Calculated properties

Tl2AgGaF6 (space group C2/m) | HSE06 | theoretical band gap: 4.67 eV
Ba2AuNbO6 (space group I4/m) | HSE06 | theoretical band gap: 2.23 eV
Sr11Bi3N3Te2 (space group P4mm) | r²SCAN | theoretical band gap: 0.53 eV
Tl3BS3 (space group P21/m) | HSE06 | theoretical band gap: 1.50 eV